DFT results

Calculations on F₆FrVZn [Imma] with r²SCAN+U yield a mh* (∥ c) of 42 mₑ and an a-axis hole effective mass of 47 mₑ.
Calculations on C2H6BiN9OS [P-1] with r²SCAN+rVV10 yield a Bi 6s electron count per atom (filled states) of 1.9, a centroid of the occupied Bi 6s PDOS (E_VBM = 0) of -9.07 eV, a Bi 6p electron count per atom (filled states) of 1.5, a centroid of the occupied Bi 6p PDOS (E_VBM = 0) of -5.22 eV, a C 2p electron count per atom (filled states) of 3.4 and a centroid of the occupied C 2p PDOS (E_VBM = 0) of -5.43 eV.
With r2SCAN, we obtain for Ba₂F₂O [Ibam] a me* along b of 0.55 mₑ, an electron effective mass along a of 0.57 mₑ and an electron effective mass along c of 0.65 mₑ.
Calculations on O₆PdV₂ [C2/m] with r2SCAN yield a Vzz at the V nucleus of 4.24 ×10²¹ V/m², an asymmetry parameter η of the V EFG tensor of 0.02, a V quadrupolar coupling magnitude of 5.34 MHz and a highest-frequency V NQR line of 1.14 MHz.